{"formula": "cubic sodium chromium fluoride (NaCrF6)", "sg": "Fm-3m", "case": "(001) surface, d_slab = 8.1 Å", "xc": "HSE06", "computed band gap [eV]": 2.89}
{"formula": "tetragonal V-Co-Ga compound VCo3Ga2", "sg": "P4/mmm", "case": "(110) surface, d_slab = 7.6 Å", "xc": "AM05", "computed band gap [eV]": 0.00}
{"formula": "orthorhombic ZnAg2GeS4", "sg": "Pmn2_1", "xc": "r2SCAN", "computed band gap [eV]": 1.20, "lab value": "ZnAg2GeS4 (tetragonal, I-42m): band gap 2.5 eV"}
{"formula": "rhombohedral cobalt antimonide (Co2Sb3)", "sg": "R-3c", "xc": "r2SCAN", "computed band gap [eV]": 0.00}
{"formula": "CsO4Br", "sg": "I41/amd", "case": "(001) surface, 14.8 Å film", "xc": "HSE12s", "computed band gap [eV]": 6.30}
{"formula": "monoclinic In-Ga-Al compound InGa4Al", "sg": "C2/m", "case": "(010) surface, d_slab = 9.6 Å", "xc": "PBEsol", "computed band gap [eV]": 0.00}
{"formula": "tetragonal Mg-Nb-Co compound MgNbCo2", "sg": "P4/mmm", "case": "(110) surface, d_slab = 8.6 Å", "xc": "mBEEF", "computed band gap [eV]": 0.00}
{"formula": "triclinic zirconium tantalum tin telluride (ZrTaSnTe6)", "sg": "P1", "xc": "r2SCAN+rVV10", "computed band gap [eV]": 0.00}